Relaxed structures from a DFT study of Al substituting for Ni at the (111) twin boundary in MnP-type NiSi

They can include metastable forms and reference structures, such as a clean host or a free molecule. Learned potentials proposed many of the starting structures, and made any amorphous part.

A slab (AlNi119Si120), relaxed in r2SCAN with the first 42 atoms held:
240
Lattice="10.3848 6.2326 0 -7.9396 6.2326 0 0 0 37.08" pbc="T T F"
Si -6.46 6.604 17.323
Si -0.352 6.603 17.323
Si 5.756 6.603 17.323
Ni -4.723 5.061 17.432
Ni 1.385 5.062 17.432
Ni 7.494 5.061 17.432
Si -2.501 4.282 17.643
Si 3.607 4.282 17.643
Si 1.776 10.515 17.643
Ni 2.162 2.571 17.686
Si -0.055 3.265 17.675
Ni 0.33 8.804 17.686
Ni 6.438 8.804 17.686
Si -1.886 9.498 17.675
Si 4.222 9.498 17.675
Si -4.05 7.264 17.844
Si 2.059 7.263 17.844
Si 8.167 7.263 17.844
Ni 0.085 1.333 18.978
Ni -0.811 5.036 18.977
Ni 5.298 5.035 18.977
Ni -1.746 7.565 18.978
Ni 4.362 7.565 18.978
Ni 3.466 11.268 18.977
Si -4.04 7.27 20.108
Si 2.068 7.269 20.108
Si 8.176 7.269 20.108
Ni 2.168 2.575 20.275
Si -0.048 3.268 20.272
Si -2.494 4.283 20.309
Si 3.614 4.283 20.309
Ni 0.337 8.808 20.275
Ni 6.445 8.808 20.275
Si -1.879 9.5 20.272
Si 4.229 9.5 20.272
Si 1.783 10.516 20.309
Ni -4.713 5.064 20.511
Ni 1.395 5.064 20.511
Ni 7.504 5.064 20.511
Si -6.449 6.605 20.629
Si -0.341 6.605 20.629
Si 5.767 6.605 20.629
Al 4.351 5.063 6.273
Ni -0.974 1.008 6.48
Ni -2.787 7.246 6.512
Ni 3.265 7.202 6.493
Ni -1.71 4.886 6.857
Ni 2.575 11.161 6.851
Si 6.61 5.222 7.216
Si -5.63 5.256 7.182
Si 0.466 5.271 7.172
Si 0.714 1.928 7.505
Si -1.809 2.794 7.481
Si 4.327 2.829 7.486
Si -1.119 8.196 7.527
Si 4.97 8.168 7.487
Si 2.497 9.059 7.476
Ni -3.963 3.647 7.605
Ni 2.159 3.652 7.6
Ni 0.337 9.884 7.63
Ni -5.073 7.38 7.867
Ni 1.031 7.388 7.864
Ni 7.118 7.365 7.873
Si -3.358 5.819 8.044
Si 2.727 5.834 8.086
Si 8.868 5.836 8.05
Ni -7.148 6.225 8.809
Ni -1.051 6.23 8.787
Ni 5.034 6.188 8.785
Ni -0.15 3.715 8.903
Ni 5.977 3.723 8.949
Ni 4.14 9.954 8.927
Si -4.02 4.032 9.788
Si 2.089 4.028 9.783
Si 0.279 10.271 9.812
Ni -2.267 2.533 9.909
Ni 3.851 2.539 9.918
Ni 2.019 8.771 9.922
Si 0.002 1.768 10.099
Si -5.475 6.992 10.11
Si 0.628 6.985 10.105
Si 6.72 6.991 10.106
Si -1.825 7.985 10.11
Si 4.282 7.988 10.095
Ni -3.236 6.221 10.311
Ni 2.87 6.226 10.336
Ni 8.975 6.229 10.31
Si -1.512 4.676 10.471
Si 4.587 4.675 10.483
Si 2.764 10.914 10.486
Ni -5.393 4.998 11.278
Ni 0.72 4.993 11.282
Ni 6.817 4.999 11.274
Ni 1.691 2.502 11.526
Ni -0.146 8.736 11.532
Ni 5.962 8.738 11.524
Si -2.166 2.813 12.203
Si 3.948 2.819 12.208
Si 2.112 9.052 12.209
Ni -0.446 1.295 12.432
Ni -2.278 7.527 12.44
Ni 3.829 7.53 12.437
Si -3.676 5.758 12.602
Si 2.431 5.763 12.61
Si 8.537 5.762 12.599
Si -6.139 6.749 12.667
Si -0.032 6.748 12.667
Si 6.075 6.752 12.667
Ni -1.431 4.983 12.782
Ni 4.677 4.988 12.79
Ni 2.847 11.22 12.794
Si 0.275 3.451 13.021
Si -1.555 9.69 13.025
Si 4.555 9.689 13.021
Ni -3.561 3.76 13.737
Ni 2.542 3.761 13.734
Ni 0.712 9.995 13.736
Ni -4.412 7.509 13.986
Ni 1.694 7.51 13.989
Ni 7.803 7.509 13.989
Si -0.324 1.558 14.726
Si -2.156 7.79 14.731
Si 3.951 7.792 14.729
Ni -6.545 6.266 14.979
Ni -0.438 6.264 14.979
Ni 5.667 6.266 14.979
Si -1.846 4.52 15.082
Si 4.26 4.519 15.083
Si 2.43 10.753 15.086
Si -4.311 5.505 15.171
Si 1.795 5.505 15.172
Si 7.904 5.507 15.171
Ni 0.402 3.721 15.305
Ni -1.428 9.956 15.309
Ni 4.678 9.956 15.304
Si 2.115 2.202 15.479
Si 0.282 8.434 15.48
Si 6.39 8.435 15.479
Ni -1.719 2.548 16.217
Ni -3.55 8.781 16.218
Ni 2.558 8.781 16.219
Ni -2.574 6.267 16.496
Ni 3.534 6.267 16.495
Ni 9.642 6.268 16.494
Ni -2.56 6.27 21.451
Ni 3.548 6.27 21.451
Ni 9.656 6.27 21.451
Ni -1.708 2.551 21.734
Ni -3.539 8.784 21.734
Ni 2.569 8.784 21.734
Si 2.127 2.2 22.477
Si 0.296 8.433 22.477
Si 6.404 8.433 22.477
Ni 0.417 3.721 22.634
Ni -1.414 9.954 22.634
Ni 4.694 9.954 22.635
Si -4.3 5.506 22.773
Si 1.808 5.506 22.773
Si 7.916 5.506 22.773
Si -1.833 4.523 22.871
Si 4.275 4.523 22.871
Si 2.444 10.756 22.871
Ni -6.536 6.267 22.979
Ni -0.427 6.267 22.979
Ni 5.681 6.267 22.979
Si -0.312 1.56 23.217
Si -2.143 7.793 23.218
Si 3.964 7.793 23.218
Ni -4.398 7.506 23.962
Ni 1.71 7.505 23.962
Ni 7.818 7.506 23.962
Ni -3.552 3.762 24.212
Ni 2.557 3.762 24.211
Ni 0.725 9.995 24.212
Si 0.295 3.451 24.924
Si -1.536 9.684 24.924
Si 4.572 9.684 24.924
Ni -1.418 4.989 25.172
Ni 4.69 4.989 25.172
Ni 2.858 11.222 25.172
Si -3.662 5.759 25.342
Si 2.446 5.759 25.342
Si 8.554 5.759 25.342
Si -6.114 6.743 25.294
Si -0.006 6.743 25.294
Si 6.102 6.743 25.294
Ni -0.424 1.291 25.508
Ni -2.256 7.524 25.508
Ni 3.853 7.524 25.508
Si -2.147 2.816 25.724
Si 3.961 2.816 25.724
Si 2.13 9.049 25.724
Ni 1.706 2.498 26.435
Ni -0.126 8.731 26.435
Ni 5.983 8.731 26.435
Ni -5.369 4.979 26.663
Ni 0.739 4.979 26.663
Ni 6.847 4.979 26.663
Si -1.506 4.682 27.481
Si 4.602 4.682 27.481
Si 2.771 10.915 27.481
Ni -3.216 6.214 27.62
Ni 2.892 6.214 27.62
Ni 9 6.214 27.62
Si 0.029 1.731 27.832
Si -1.802 7.963 27.832
Si 4.306 7.963 27.832
Si -5.478 6.953 27.869
Si 0.63 6.953 27.869
Si 6.739 6.953 27.869
Ni -2.245 2.501 27.987
Ni 3.863 2.501 27.987
Ni 2.031 8.733 27.987
Si -3.958 4.056 28.174
Si 2.15 4.055 28.174
Si 0.319 10.288 28.174
Ni -0.111 3.717 28.953
Ni 5.997 3.717 28.953
Ni 4.166 9.95 28.953
Ni -7.19 6.204 29.251
Ni -1.082 6.204 29.251
Ni 5.026 6.204 29.251
Si -3.228 5.889 30.007
Si 2.88 5.889 30.007
Si 8.988 5.889 30.006
Ni -5.089 7.36 30.096
Ni 1.019 7.36 30.096
Ni 7.127 7.36 30.096
Si -1.769 2.761 30.348
Si 4.339 2.761 30.348
Ni -3.911 3.618 30.339
Ni 2.197 3.618 30.339
Si 2.507 8.994 30.348
Ni 0.365 9.85 30.339
Si 0.614 1.976 30.393
Si -1.217 8.208 30.393
Si 4.891 8.208 30.393
Si -5.511 5.212 30.599
Si 0.597 5.212 30.599
Si 6.705 5.212 30.599

A slab (AlNi119Si120), relaxed in r2SCAN with the first 42 atoms held:
240
Lattice="10.3848 6.2326 0 -7.9396 6.2326 0 0 0 37.08" pbc="T T F"
Si -6.46 6.604 17.323
Si -0.352 6.603 17.323
Si 5.756 6.603 17.323
Ni -4.723 5.061 17.432
Ni 1.385 5.062 17.432
Ni 7.494 5.061 17.432
Si -2.501 4.282 17.643
Si 3.607 4.282 17.643
Si 1.776 10.515 17.643
Ni 2.162 2.571 17.686
Si -0.055 3.265 17.675
Ni 0.33 8.804 17.686
Ni 6.438 8.804 17.686
Si -1.886 9.498 17.675
Si 4.222 9.498 17.675
Si -4.05 7.264 17.844
Si 2.059 7.263 17.844
Si 8.167 7.263 17.844
Ni 0.085 1.333 18.978
Ni -0.811 5.036 18.977
Ni 5.298 5.035 18.977
Ni -1.746 7.565 18.978
Ni 4.362 7.565 18.978
Ni 3.466 11.268 18.977
Si -4.04 7.27 20.108
Si 2.068 7.269 20.108
Si 8.176 7.269 20.108
Ni 2.168 2.575 20.275
Si -0.048 3.268 20.272
Si -2.494 4.283 20.309
Si 3.614 4.283 20.309
Ni 0.337 8.808 20.275
Ni 6.445 8.808 20.275
Si -1.879 9.5 20.272
Si 4.229 9.5 20.272
Si 1.783 10.516 20.309
Ni -4.713 5.064 20.511
Ni 1.395 5.064 20.511
Ni 7.504 5.064 20.511
Si -6.449 6.605 20.629
Si -0.341 6.605 20.629
Si 5.767 6.605 20.629
Al -2.669 7.005 5.967
Ni -0.948 0.982 6.482
Ni 3.325 7.224 6.502
Ni -1.733 4.904 6.824
Ni 4.411 4.888 6.857
Ni 2.591 11.131 6.863
Si -5.608 5.212 7.185
Si 6.593 5.226 7.179
Si 0.45 5.268 7.165
Si -1.803 2.787 7.425
Si 0.745 1.905 7.506
Si 4.377 2.783 7.463
Si 4.995 8.153 7.542
Si 2.501 9.031 7.476
Ni -3.949 3.626 7.634
Ni 2.175 3.626 7.594
Si -1.116 8.215 7.586
Ni 0.357 9.889 7.632
Ni -4.996 7.346 7.817
Ni 1.035 7.368 7.874
Ni 7.144 7.353 7.863
Si 2.742 5.797 8.035
Si -3.324 5.798 8.093
Si 8.876 5.823 8.057
Ni -7.111 6.214 8.793
Ni -1.054 6.23 8.816
Ni 5.064 6.21 8.809
Ni -0.156 3.712 8.856
Ni 5.979 3.726 8.947
Ni 4.144 9.938 8.934
Si -4.014 4.024 9.809
Si 2.081 4.015 9.776
Si 0.267 10.272 9.808
Ni -2.251 2.527 9.906
Ni 3.851 2.531 9.915
Ni 2.017 8.773 9.914
Si 0.01 1.764 10.085
Si -5.459 6.988 10.1
Si 0.627 6.997 10.116
Si 6.738 6.988 10.109
Si -1.829 7.992 10.136
Si 4.275 7.979 10.114
Ni 2.859 6.214 10.302
Ni 8.985 6.23 10.316
Ni -3.228 6.214 10.357
Si -1.507 4.659 10.468
Si 4.582 4.672 10.486
Si 2.765 10.912 10.477
Ni -5.393 4.997 11.289
Ni 0.718 4.994 11.271
Ni 6.819 4.995 11.284
Ni 1.689 2.501 11.52
Ni -0.133 8.738 11.545
Ni 5.964 8.731 11.536
Si -2.162 2.813 12.2
Si 3.946 2.811 12.206
Si 2.121 9.049 12.207
Ni -0.444 1.296 12.432
Ni 3.831 7.521 12.44
Ni -2.272 7.524 12.456
Si -3.68 5.76 12.62
Si 2.432 5.756 12.597
Si 8.541 5.759 12.602
Si -0.028 6.744 12.665
Si 6.077 6.745 12.669
Si -6.137 6.754 12.668
Ni -1.43 4.982 12.78
Ni 4.679 4.98 12.792
Ni 2.85 11.219 12.787
Si 0.281 3.453 13.016
Si -1.551 9.686 13.03
Si 4.555 9.684 13.027
Ni -3.561 3.755 13.736
Ni 2.545 3.758 13.734
Ni 0.721 9.994 13.739
Ni -4.41 7.509 13.995
Ni 1.696 7.506 13.986
Ni 7.805 7.507 13.985
Si -0.324 1.557 14.726
Si -2.154 7.794 14.74
Si 3.953 7.787 14.731
Ni -6.544 6.266 14.98
Ni -0.439 6.265 14.978
Ni 5.672 6.263 14.98
Si -1.846 4.518 15.081
Si 4.261 4.518 15.085
Si 2.434 10.754 15.085
Si -4.311 5.502 15.173
Si 1.796 5.504 15.17
Si 7.909 5.505 15.171
Ni 0.402 3.722 15.304
Ni -1.428 9.957 15.312
Ni 4.68 9.952 15.31
Si 2.113 2.202 15.48
Si 0.284 8.435 15.479
Si 6.393 8.431 15.479
Ni -1.717 2.547 16.217
Ni -3.551 8.782 16.222
Ni 2.558 8.78 16.218
Ni -2.573 6.266 16.496
Ni 3.534 6.266 16.495
Ni 9.644 6.268 16.497
Ni -2.56 6.271 21.451
Ni 3.548 6.27 21.45
Ni 9.656 6.271 21.45
Ni -1.707 2.552 21.734
Ni -3.539 8.784 21.734
Ni 2.569 8.784 21.734
Si 2.127 2.201 22.477
Si 0.296 8.434 22.477
Si 6.404 8.434 22.477
Ni 0.418 3.723 22.634
Ni -1.414 9.955 22.634
Ni 4.694 9.955 22.634
Si -4.3 5.507 22.773
Si 1.808 5.508 22.773
Si 7.916 5.508 22.772
Si -1.832 4.524 22.87
Si 4.276 4.524 22.87
Si 2.444 10.757 22.87
Ni -6.535 6.268 22.979
Ni -0.427 6.268 22.978
Ni 5.681 6.268 22.979
Si -0.312 1.561 23.217
Si -2.143 7.794 23.217
Si 3.965 7.794 23.217
Ni -4.398 7.507 23.961
Ni 1.71 7.507 23.961
Ni 7.819 7.507 23.961
Ni -3.551 3.763 24.211
Ni 2.557 3.764 24.211
Ni 0.725 9.996 24.211
Si 0.296 3.453 24.923
Si -1.536 9.686 24.923
Si 4.572 9.686 24.923
Ni -1.417 4.991 25.171
Ni 4.69 4.991 25.171
Ni 2.859 11.224 25.171
Si -3.662 5.761 25.341
Si 2.446 5.761 25.341
Si 8.554 5.761 25.341
Si -6.114 6.745 25.293
Si -0.006 6.745 25.293
Si 6.102 6.745 25.293
Ni -0.424 1.293 25.507
Ni -2.255 7.526 25.507
Ni 3.853 7.526 25.507
Si -2.146 2.819 25.722
Si 3.962 2.819 25.722
Si 2.131 9.051 25.723
Ni 1.707 2.501 26.434
Ni -0.125 8.734 26.434
Ni 5.983 8.734 26.433
Ni -5.369 4.981 26.662
Ni 0.74 4.981 26.662
Ni 6.848 4.981 26.662
Si -1.505 4.684 27.48
Si 4.603 4.684 27.48
Si 2.771 10.917 27.48
Ni -3.216 6.216 27.619
Ni 2.893 6.216 27.618
Ni 9.001 6.216 27.618
Si 0.03 1.733 27.831
Si -1.801 7.966 27.831
Si 4.307 7.966 27.831
Si -5.477 6.956 27.867
Si 0.631 6.955 27.867
Si 6.74 6.955 27.867
Ni -2.244 2.503 27.985
Ni 3.864 2.503 27.985
Ni 2.032 8.736 27.985
Si -3.957 4.058 28.172
Si 2.151 4.058 28.172
Si 0.32 10.291 28.172
Ni -0.109 3.72 28.952
Ni 5.999 3.72 28.952
Ni 4.167 9.952 28.952
Ni -7.189 6.207 29.25
Ni -1.081 6.207 29.25
Ni 5.028 6.207 29.25
Si -3.226 5.891 30.006
Si 2.882 5.891 30.006
Si 8.99 5.892 30.006
Ni -5.087 7.362 30.094
Ni 1.021 7.362 30.094
Ni 7.129 7.362 30.094
Si -1.768 2.764 30.346
Si 4.34 2.764 30.346
Ni -3.91 3.62 30.337
Ni 2.198 3.62 30.337
Si 2.509 8.996 30.347
Ni 0.367 9.853 30.337
Si 0.615 1.978 30.392
Si -1.216 8.211 30.392
Si 4.892 8.211 30.392
Si -5.51 5.215 30.597
Si 0.598 5.215 30.598
Si 6.706 5.215 30.598

A slab (AlNi119Si120), relaxed in r2SCAN with the first 42 atoms held:
240
Lattice="10.3848 6.2326 0 -7.9396 6.2326 0 0 0 37.08" pbc="T T F"
Si -6.46 6.604 17.323
Si -0.352 6.603 17.323
Si 5.756 6.603 17.323
Ni -4.723 5.061 17.432
Ni 1.385 5.062 17.432
Ni 7.494 5.061 17.432
Si -2.501 4.282 17.643
Si 3.607 4.282 17.643
Si 1.776 10.515 17.643
Ni 2.162 2.571 17.686
Si -0.055 3.265 17.675
Ni 0.33 8.804 17.686
Ni 6.438 8.804 17.686
Si -1.886 9.498 17.675
Si 4.222 9.498 17.675
Si -4.05 7.264 17.844
Si 2.059 7.263 17.844
Si 8.167 7.263 17.844
Ni 0.085 1.333 18.978
Ni -0.811 5.036 18.977
Ni 5.298 5.035 18.977
Ni -1.746 7.565 18.978
Ni 4.362 7.565 18.978
Ni 3.466 11.268 18.977
Si -4.04 7.27 20.108
Si 2.068 7.269 20.108
Si 8.176 7.269 20.108
Ni 2.168 2.575 20.275
Si -0.048 3.268 20.272
Si -2.494 4.283 20.309
Si 3.614 4.283 20.309
Ni 0.337 8.808 20.275
Ni 6.445 8.808 20.275
Si -1.879 9.5 20.272
Si 4.229 9.5 20.272
Si 1.783 10.516 20.309
Ni -4.713 5.064 20.511
Ni 1.395 5.064 20.511
Ni 7.504 5.064 20.511
Si -6.449 6.605 20.629
Si -0.341 6.605 20.629
Si 5.767 6.605 20.629
Ni -0.955 0.993 6.499
Ni -2.787 7.226 6.499
Ni 3.321 7.226 6.499
Ni -1.697 4.893 6.861
Ni 4.411 4.893 6.861
Ni 2.579 11.125 6.861
Si -5.626 5.248 7.185
Si 0.482 5.248 7.185
Si 6.59 5.248 7.185
Si 0.721 1.927 7.529
Si -1.787 2.796 7.474
Si 4.321 2.796 7.474
Si -1.11 8.159 7.529
Si 4.998 8.159 7.53
Si 2.489 9.029 7.473
Ni -3.947 3.643 7.611
Ni 2.161 3.643 7.611
Ni 0.33 9.875 7.611
Ni -5.07 7.363 7.87
Ni 1.038 7.363 7.869
Ni 7.146 7.363 7.869
Si -3.352 5.811 8.053
Si 2.757 5.811 8.053
Si 8.865 5.811 8.053
Ni -7.148 6.211 8.807
Ni -1.04 6.211 8.806
Ni 5.068 6.211 8.806
Ni -0.136 3.706 8.915
Ni 5.972 3.706 8.915
Ni 4.141 9.939 8.915
Si -4.015 4.022 9.794
Si 2.093 4.022 9.794
Si 0.262 10.254 9.794
Ni -2.253 2.531 9.917
Ni 3.855 2.531 9.917
Ni 2.024 8.764 9.917
Si 0.006 1.752 10.109
Si -5.474 6.984 10.111
Si 0.634 6.984 10.111
Si 6.742 6.984 10.111
Si -1.826 7.984 10.109
Si 4.282 7.984 10.11
Ni -3.235 6.214 10.315
Ni 2.874 6.214 10.316
Ni 8.982 6.214 10.316
Si -1.511 4.667 10.481
Si 4.597 4.667 10.481
Si 2.766 10.9 10.481
Ni -5.389 4.99 11.282
Ni 0.72 4.99 11.282
Ni 6.828 4.99 11.282
Ni 1.694 2.496 11.53
Ni -0.137 8.729 11.53
Ni 5.971 8.729 11.53
Si -2.157 2.811 12.207
Si 3.951 2.811 12.207
Si 2.12 9.043 12.207
Ni -0.441 1.288 12.44
Ni -2.273 7.521 12.439
Ni 3.835 7.521 12.44
Si -3.672 5.755 12.604
Si 2.436 5.755 12.604
Si 8.544 5.755 12.604
Si -6.134 6.743 12.669
Si -0.026 6.743 12.67
Si 6.083 6.743 12.669
Ni -1.425 4.979 12.791
Ni 4.683 4.98 12.791
Ni 2.852 11.212 12.791
Si 0.284 3.449 13.024
Si -1.548 9.681 13.023
Si 4.56 9.681 13.024
Ni -3.558 3.755 13.736
Ni 2.551 3.756 13.736
Ni 0.719 9.988 13.737
Ni -4.408 7.504 13.99
Ni 1.7 7.505 13.99
Ni 7.808 7.504 13.99
Si -0.321 1.556 14.73
Si -2.153 7.788 14.73
Si 3.955 7.788 14.731
Ni -6.542 6.262 14.981
Ni -0.434 6.262 14.981
Ni 5.674 6.262 14.98
Si -1.843 4.517 15.085
Si 4.265 4.517 15.085
Si 2.433 10.75 15.085
Si -4.309 5.501 15.17
Si 1.8 5.501 15.171
Si 7.908 5.501 15.171
Ni 0.405 3.719 15.307
Ni -1.426 9.952 15.307
Ni 4.682 9.952 15.307
Si 2.118 2.199 15.48
Si 0.286 8.431 15.48
Si 6.394 8.431 15.48
Ni -1.716 2.546 16.219
Ni -3.547 8.779 16.219
Ni 2.56 8.779 16.219
Ni -2.574 6.266 16.494
Ni 3.535 6.266 16.495
Ni 9.643 6.266 16.495
Ni -2.562 6.269 21.456
Ni 3.547 6.268 21.452
Ni 9.656 6.27 21.453
Ni -1.707 2.548 21.735
Ni -3.537 8.782 21.734
Ni 2.569 8.783 21.737
Si 2.131 2.198 22.476
Si 0.296 8.431 22.475
Si 6.408 8.433 22.479
Ni 0.419 3.716 22.634
Ni -1.413 9.953 22.635
Ni 4.697 9.951 22.637
Si -4.297 5.502 22.775
Si 1.809 5.503 22.773
Si 7.918 5.505 22.774
Si -1.834 4.518 22.869
Si 4.277 4.521 22.869
Si 2.447 10.755 22.868
Ni -6.531 6.265 22.976
Ni -0.424 6.26 22.97
Ni 5.684 6.265 22.977
Si -0.312 1.555 23.223
Si -2.14 7.791 23.222
Si 3.965 7.788 23.217
Ni -4.392 7.502 23.959
Ni 1.706 7.507 23.965
Ni 7.82 7.505 23.964
Ni -3.551 3.76 24.224
Ni 2.558 3.755 24.214
Ni 0.731 9.995 24.21
Si 0.291 3.444 24.917
Si -1.538 9.682 24.919
Si 4.574 9.67 24.923
Ni -1.413 4.978 25.162
Ni 4.688 4.983 25.164
Ni 2.866 11.218 25.17
Si 2.438 5.756 25.328
Si 8.559 5.757 25.343
Si -6.117 6.746 25.275
Si -0.015 6.741 25.28
Si 6.106 6.736 25.295
Si -3.642 5.762 25.358
Ni -0.43 1.287 25.52
Ni -2.254 7.523 25.516
Ni 3.855 7.517 25.507
Si -2.15 2.811 25.739
Si 3.957 2.807 25.737
Si 2.139 9.054 25.726
Ni 1.69 2.502 26.433
Ni -0.117 8.732 26.421
Ni 5.982 8.716 26.452
Ni -5.357 4.97 26.642
Ni 0.726 4.985 26.661
Ni 6.857 4.972 26.656
Si -1.526 4.687 27.47
Si 4.623 4.66 27.462
Si 2.794 10.945 27.499
Ni 2.898 6.199 27.59
Ni 8.999 6.22 27.64
Ni -3.241 6.231 27.696
Si -5.502 6.959 27.773
Si 0.642 6.976 27.826
Si 4.304 7.943 27.836
Si -1.834 7.981 27.819
Si 0.035 1.719 27.873
Si 6.736 6.926 27.888
Ni -2.26 2.497 28.012
Ni 3.845 2.515 28.017
Ni 2.051 8.745 27.99
Si 2.132 4.047 28.172
Si -3.962 4.062 28.179
Si 0.348 10.3 28.164
Ni -0.103 3.723 28.929
Ni 6.055 3.726 28.939
Ni 4.204 9.96 28.933
Ni -1.021 6.18 29.222
Ni 5.033 6.147 29.255
Ni -7.08 6.251 29.331
Si 2.86 5.911 29.924
Si 8.996 5.853 30.001
Si -3.096 5.707 30.077
Ni 7.129 7.282 30.134
Ni 1.081 7.354 30.052
Al -4.862 7.58 30.169
Ni -3.88 3.565 30.339
Si -1.097 8.198 30.257
Ni 0.419 9.854 30.332
Si -1.778 2.718 30.363
Ni 2.233 3.616 30.356
Si 4.906 8.196 30.395
Si 2.561 9.006 30.361
Si 0.549 2.042 30.46
Si 4.486 4.082 30.616
Si 0.586 5.201 30.617
Si -5.532 5.09 30.738
Si 6.653 5.142 30.843
